{"compound": "Ba4Hf3S10", "space_group": "I4/mmm, no. 139", "method": "r2SCAN+rVV10", "bulk modulus [GPa]": 72}